{"compound": "CoRuGaAl", "space_group": "F-43m", "method": "DFT (r2SCAN)", "remark": "metallic, and in good metals electrons carry most of the heat", "Pugh's ratio B/G": 1.66, "speed of sound (longitudinal) [km/s]": 6.29, "S-wave velocity VS [km/s]": 3.63, "mean sound velocity vm [km/s]": 4.03, "characteristic Debye temperature Θ [K]": 517, "lower limit of lattice thermal conductivity [W/m-K]": 1.4}
{"compound": "tetragonal Al5AuRh4", "space_group": "P4/mmm", "method": "DFT (r2SCAN)", "remark": "metallic, and in good metals electrons carry most of the heat", "Pugh's ratio B/G": 2.18, "speed of sound (longitudinal) [km/s]": 5.92, "S-wave velocity VS [km/s]": 3.16, "mean sound velocity vm [km/s]": 3.53, "characteristic Debye temperature Θ [K]": 438, "lower limit of lattice thermal conductivity [W/m-K]": 1.2}
{"compound": "orthorhombic SnNbTi", "space_group": "Cmcm", "method": "DFT (r2SCAN)", "remark": "metallic, and in good metals electrons carry most of the heat", "Pugh's ratio B/G": 2.16, "speed of sound (longitudinal) [km/s]": 5.31, "S-wave velocity VS [km/s]": 2.84, "mean sound velocity vm [km/s]": 3.17, "characteristic Debye temperature Θ [K]": 356, "lower limit of lattice thermal conductivity [W/m-K]": 0.87}
{"compound": "orthorhombic zinc chloride", "space_group": "Pna2_1", "method": "r2SCAN+rVV10", "Pugh's ratio B/G": 1.73, "speed of sound (longitudinal) [km/s]": 3.00, "S-wave velocity VS [km/s]": 1.71, "mean sound velocity vm [km/s]": 1.90, "characteristic Debye temperature Θ [K]": 196, "lower limit of lattice thermal conductivity [W/m-K]": 0.43}
{"compound": "monoclinic Sn5O6", "space_group": "P2_1/c", "method": "r2SCAN+rVV10", "Pugh's ratio B/G": 1.19, "speed of sound (longitudinal) [km/s]": 3.46, "S-wave velocity VS [km/s]": 2.18, "mean sound velocity vm [km/s]": 2.39, "characteristic Debye temperature Θ [K]": 276, "lower limit of lattice thermal conductivity [W/m-K]": 0.65}
{"compound": "monoclinic VMn2O5", "space_group": "C2/c", "method": "r2SCAN+U", "Pugh's ratio B/G": 2.05, "speed of sound (longitudinal) [km/s]": 6.77, "S-wave velocity VS [km/s]": 3.68, "mean sound velocity vm [km/s]": 4.11, "characteristic Debye temperature Θ [K]": 530, "lower limit of lattice thermal conductivity [W/m-K]": 1.5}
{"compound": "gamma-brass In4Ag9", "method": "DFT (r2SCAN)", "remark": "metallic, and in good metals electrons carry most of the heat", "Pugh's ratio B/G": 2.33, "speed of sound (longitudinal) [km/s]": 3.79, "S-wave velocity VS [km/s]": 1.98, "mean sound velocity vm [km/s]": 2.22, "characteristic Debye temperature Θ [K]": 248, "lower limit of lattice thermal conductivity [W/m-K]": 0.61}
{"compound": "tetragonal Zn12Mg", "space_group": "I4/mmm", "method": "DFT (r2SCAN)", "remark": "metallic, and in good metals electrons carry most of the heat", "Pugh's ratio B/G": 3.46, "speed of sound (longitudinal) [km/s]": 4.11, "S-wave velocity VS [km/s]": 1.88, "mean sound velocity vm [km/s]": 2.12, "characteristic Debye temperature Θ [K]": 255, "lower limit of lattice thermal conductivity [W/m-K]": 0.72}
{"compound": "hexagonal NbAgSe2", "space_group": "P6_3/mmc", "method": "DFT (r2SCAN)", "remark": "metallic, and in good metals electrons carry most of the heat", "Pugh's ratio B/G": 3.05, "speed of sound (longitudinal) [km/s]": 4.10, "S-wave velocity VS [km/s]": 1.96, "mean sound velocity vm [km/s]": 2.20, "characteristic Debye temperature Θ [K]": 235, "lower limit of lattice thermal conductivity [W/m-K]": 0.57}
{"compound": "monoclinic Lu3GdS6", "space_group": "P2_1/m", "method": "DFT (r2SCAN)", "Pugh's ratio B/G": 2.03, "speed of sound (longitudinal) [km/s]": 4.50, "S-wave velocity VS [km/s]": 2.45, "mean sound velocity vm [km/s]": 2.74, "characteristic Debye temperature Θ [K]": 290, "lower limit of lattice thermal conductivity [W/m-K]": 0.66}
{"compound": "Ni5Si3", "space_group": "Cmmm", "method": "DFT (r2SCAN)", "remark": "metallic, and in good metals electrons carry most of the heat", "Pugh's ratio B/G": 2.63, "speed of sound (longitudinal) [km/s]": 6.74, "S-wave velocity VS [km/s]": 3.39, "mean sound velocity vm [km/s]": 3.80, "characteristic Debye temperature Θ [K]": 514, "lower limit of lattice thermal conductivity [W/m-K]": 1.6}
{"compound": "orthorhombic CoAg2F5", "space_group": "Pbam", "method": "r2SCAN+U+rVV10", "remark": "metallic, and in good metals electrons carry most of the heat", "Pugh's ratio B/G": 3.58, "speed of sound (longitudinal) [km/s]": 4.25, "S-wave velocity VS [km/s]": 1.92, "mean sound velocity vm [km/s]": 2.16, "characteristic Debye temperature Θ [K]": 281, "lower limit of lattice thermal conductivity [W/m-K]": 0.86}
{"compound": "Ca2MgAg3", "space_group": "P63/mmc", "method": "DFT (r2SCAN)", "remark": "metallic, and in good metals electrons carry most of the heat", "Pugh's ratio B/G": 2.46, "speed of sound (longitudinal) [km/s]": 3.87, "S-wave velocity VS [km/s]": 1.99, "mean sound velocity vm [km/s]": 2.23, "characteristic Debye temperature Θ [K]": 234, "lower limit of lattice thermal conductivity [W/m-K]": 0.54}
{"compound": "monoclinic In2BaSi3O10", "space_group": "P2_1/m", "method": "DFT (r2SCAN)", "Pugh's ratio B/G": 2.25, "speed of sound (longitudinal) [km/s]": 6.21, "S-wave velocity VS [km/s]": 3.28, "mean sound velocity vm [km/s]": 3.67, "characteristic Debye temperature Θ [K]": 467, "lower limit of lattice thermal conductivity [W/m-K]": 1.3}
{"compound": "BaIrSn3", "space_group": "I4mm", "method": "DFT (r2SCAN)", "remark": "metallic, and in good metals electrons carry most of the heat", "Pugh's ratio B/G": 2.07, "speed of sound (longitudinal) [km/s]": 3.76, "S-wave velocity VS [km/s]": 2.04, "mean sound velocity vm [km/s]": 2.27, "characteristic Debye temperature Θ [K]": 226, "lower limit of lattice thermal conductivity [W/m-K]": 0.49}
{"compound": "monoclinic Sn5Ga2Y4", "space_group": "P2/m", "method": "DFT (r2SCAN)", "remark": "metallic, and in good metals electrons carry most of the heat", "Pugh's ratio B/G": 1.57, "speed of sound (longitudinal) [km/s]": 4.40, "S-wave velocity VS [km/s]": 2.58, "mean sound velocity vm [km/s]": 2.86, "characteristic Debye temperature Θ [K]": 291, "lower limit of lattice thermal conductivity [W/m-K]": 0.62}